HISS+SOC run on Cu4C4N4SeS3 [R3m, no. 160] (remark: doubtful: it includes the strain energy of another functional's geometry) finished: energy relative to the composition-weighted average of CuCNS and CuCNSe in their R3m forms = 1.441 meV per atom